| Crystal | Symmetry | System | Theory | Result |
|---|---|---|---|---|
| orthorhombic F2 Gd1 K1 O1 | Pnma, orthorhombic | - | r²SCAN | total magnetic moment per atom 0.0 μ_B/atom |
| monoclinic Hf1 In1 Li1 S6 Zr1 | C2/c, monoclinic | (010) surface plane | r2SCAN+rVV10 | E_surf 0.6 J m-2 |